Simulation summary

Calculations on Al2TeSe4 in I4/m (-2% uniaxial strain along [110]) with PBEsol yield a mean atomic volume of 24.7 Å^3/atom.
With r2SCAN+D3(BJ)-ATM, we obtain for SrGeSeO6 in P312 a static dielectric constant κ of 9.5.
Calculations on FeZrBa2O6 in Fm-3m with PBEsol (remark: doubtful) yield a B0 of 176 GPa.
Calculations on A15 CoV3 with LDA yield a mean atomic volume of 11.8 Å^3/atom.
Calculations on Pt2RuSc3 in P4/mmm with PET-OMat-S (machine-learned potential) yield a Hill-averaged shear modulus GH of 55.81 GPa, a Hill-averaged Young's modulus of 147.4 GPa, a stiffness matrix element C11 of 205.9 GPa, a stiffness matrix element C12 of 110.8 GPa, a stiffness matrix element C13 of 97.97 GPa and a stiffness matrix element C33 of 207.8 GPa.
Calculations on 2H-Au with HSE12s (remark: without LO-TO splitting) yield a highest Γ-point phonon frequency of 142 cm⁻¹.
With r2SCAN, we obtain for GeO2 in Ima2 (+2% uniaxial strain along [100], other dimensions held) (remark: without LO-TO splitting) a highest Γ-point phonon frequency of 985 cm⁻¹. Experiment gives unstrained GeO2 (rutile, P42/mnm) a highest zone-centre phonon of 870 cm⁻¹ (single crystal, B2g, Raman).
With r2SCAN, we obtain for InNi2AgSb in P3m1 (on the lattice of CoNi2InSb) a bulk resistivity × MFP, c direction of 22.57 10⁻¹⁶ Ω m².
With r2SCAN, we obtain for Co3Fe2Mn in P4/mmm (remark: without LO-TO splitting) a highest Γ-point phonon frequency of 325 cm⁻¹.
Calculations on L12 Ag3Au in Pm-3m with PBEsol (remark: without LO-TO splitting) yield a highest Γ-point phonon frequency of 172 cm⁻¹.
With rev-vdW-DF2, we obtain for LaOI in P4/nmm (remark: doubtful: two programs disagree under rev-vdW-DF2) a lattice thermal conductivity in the c direction at 300 K of 1.044 W/mK.
Calculations on In2RbKAs2O in Cm with PBEsol yield a Hill-averaged shear modulus GH of 17.23 GPa, a Hill-averaged Young's modulus of 42.79 GPa, a highest Gamma-point phonon wavenumber of the calculated cell of 562.9 cm⁻¹, a ΔH_mix relative to Rb2In2As2O (C2/m) and K2In2As2O (C2/m) of 1.249 meV atom⁻¹, a Hill-averaged Poisson ratio of 0.242 and a longitudinal acoustic velocity (polycrystalline average) of 3.284 km s⁻¹.